Simulation summary

compound; space group; theory; result
SrCa3Au2; C2/m; r²SCAN; "nearest-neighbour Au–Au distance 2.93 Å; nearest-neighbour Ca–Au distance 2.99 Å; nearest-neighbour Sr–Au distance 3.28 Å"
BiCrSbO6; P4_2nm; r²SCAN+U; "C11 228 GPa; C12 156 GPa; C13 131 GPa; C33 389 GPa; C44 80.4 GPa; C66 174 GPa"